Computed values

CrN in I4/mmm, No. 139, H$_{N}$, 1 in 16 by r2SCAN => density of states within about 0.4 eV of the Fermi level 0.117 states/eV per atom, net spin moment of the cell 0.000 μB, largest spin moment on one atom 2.365 μB